Q: What does LDA give for Sc3InN4 in #12?
A: The orientationally averaged effective hole mass (harmonic average) is 0.554 mₑ.

Task: estimate the r2SCAN result for Fe2PdNi in #156.
Answer: total magnetic moment per atom 1.69 μ_B/atom

Task: estimate the LDA result for NbIrCo2 in P4/mmm.
Answer: volume 12.4 A^3/atom

Task: estimate the PBEsol result for lead(II) hydride in #62 (remark: doubtful).
Answer: average ε∞ 10.51